- O5SeSn (C2/c), at 3 GPa: CHGNet 0.3.0 (machine-learned potential) volume 14 Å³ per atom